Calculated properties

Crystal  Symmetry  Case  Theory  Remark  Result
wurtzite AlN  P63mc  vacancy of Al, charge -2, spin 1/2, about Cs symmetry  PBEsol on HSE06 geometries  -  integrated spin density summed over all Al sites 0.02 electrons; integrated spin density summed over all N sites 0.98 electrons
corundum (Al2O3)  -  aluminum-site yttrium (Y_Al), q = +1, S = 1/2, approximately C1 symmetry  PBEsol on HSE06 geometries  -  integrated spin density summed over all Al sites -0.01 electrons; integrated spin density summed over all O sites 1.00 electrons; integrated spin density summed over all Y sites 0.01 electrons
diamond cubic Si  Fd-3m  Al on Si's site next to Zn on Si's site, charge 0, spin 1/2, about Cs symmetry  PBEsol on HSE06 geometries  the cell is far too small for this state  integrated spin density summed over all Al sites 0.01 electrons; integrated spin density summed over all Si sites 0.93 electrons; integrated spin density summed over all Zn sites 0.06 electrons